Simulation summary

| Compound | Symmetry | Case | Theory | Remark | Work function [eV] |
|---|---|---|---|---|---|
| Sc5Ru4Rh | P4/mmm | (101) surface, 9.3 Å film | HISS | - | 3.52 |
| Zr2RuGe2 | P4/mbm, No. 127 | (1 0 0) surface, film 6.4 angstroms in thickness | r2SCAN | - | 4.01 |
| MnCu4In | P6_3mc, No. 186 | (10-10) surface, film 4.2 angstroms in thickness | HSE06 | - | 4.11 |
| CdPSe2S | - | antimony atom occupying a selenium lattice site in a sheet, 1 in every 12 substituted | PBEsol | - | 5.30 |
| BaCd | - | (110) film, about 9 Å thick, with Ca for the outermost Ba | PBEsol | - | 3.14 |
| CaMg2Cu2 | - | (010) thin film, around 9 Å in thickness, indices relative to the ordered structure's axes, outermost Mg exchanged for Hg | HLE17 | - | 3.53 |
| URh2Ge2 | P4/nmm, No. 129 | (1 0 0) surface, film 4.1 angstroms in thickness | r2SCAN | not the ground state; doubtful | 3.74 |
| TaNbCrRu | P4mm | (110) surface, 8.7 Å film | PBEsol | - | 4.64 |
| VSn2Se6 | R-3, No. 148 | two-dimensional crystal, 2-layer | LDA | not the ground state; doubtful | 5.97 |
| Zr3Co2PtAl3 | P-62m, No. 189 | (10-10) surface, film 12.0 angstroms in thickness | HSE06 | - | 3.82 |
| Ba9Ga4 | I4/m | (101) surface, 10.4 Å film | PBEsol | - | 2.32 |
| Pd2Ni | I4/mmm, No. 139 | (1 0 0) surface, film 4.1 angstroms in thickness | r2SCAN | - | 4.60 |
| BaRh2In5 | Immm, No. 71 | (0 1 0) surface, film 11.7 angstroms in thickness | PBEsol | - | 3.66 |
| WCo3Al2 | P4/mmm, No. 123 | (1 0 1) surface, film 5.3 angstroms in thickness | PBEsol | - | 4.20 |
| PdTe5 | P2/m, No. 10 | (1 0 0) surface, film 10.2 angstroms in thickness | r2SCAN+SOC | - | 4.82 |
| NbV6Mo2 | - | (001) thin film, around 9 Å in thickness, indices relative to the ordered structure's axes, outermost V exchanged for Ta | HSE06 | - | 3.53 |
| AgAl | P4/mmm, No. 123 | (1 0 0) surface, film 10.0 angstroms in thickness | PBEsol | - | 4.30 |
| Ti3Te | - | (111) thin film, around 7 Å in thickness | WC | - | 3.92 |
| La3Cu | Imm2 | (100) surface, 7.2 Å film | BEEF-vdW | - | 3.08 |
| Bi2S2Se | - | arsenic atom occupying a selenium lattice site in a sheet, 1 in every 7 substituted | r2SCAN+D4 | - | 6.36 |
| Y2ZrSb3 | I4/mmm, No. 139 | (1 0 0) surface, film 8.5 angstroms in thickness | PBEsol | - | 3.94 |
| Hf2PdCu | P4/mmm, No. 123 | (1 1 0) surface, film 9.2 angstroms in thickness | HSE06 | - | 4.09 |
| CaLa2Ni2 | Cmmm, No. 65 | (1 0 0) surface, film 4.1 angstroms in thickness | LDA | - | 2.44 |
| Zn2Ga2Al3 | C2/m, No. 12 | (1 0 0) surface, film 5.7 angstroms in thickness | PBEsol | - | 4.25 |
| ThCr2Si2-type BaRu2As2 | - | (1 0 1) surface, film 11.8 angstroms in thickness | rev-vdW-DF2 | - | 4.33 |
| Sr2AgAl | P2_1/m, No. 11 | (0 1 0) surface, film 9.3 angstroms in thickness | LDA | - | 2.41 |
| IrRhZnSi | F-43m, No. 216 | (1 1 0) surface, film 6.3 angstroms in thickness | r2SCAN | - | 5.01 |
| MnNi5 | Cmmm, No. 65 | (1 0 0) surface, film 7.0 angstroms in thickness | r2SCAN | - | 4.55 |
| WPtAu | P4/nmm, No. 129 | (0 0 1) surface, film 12.3 angstroms in thickness | HSE06 | doubtful | 5.04 |
| MgPd2 | Pnma, No. 62 | (0 0 1) surface, film 4.1 angstroms in thickness | r2SCAN+SOC | - | 4.00 |
| Ta2S | - | two-dimensional crystal | TM | - | 3.76 |
| Y5Sn3 | I4/mcm, No. 140 | (1 0 0) surface, film 11.9 angstroms in thickness | optPBE-vdW | - | 3.68 |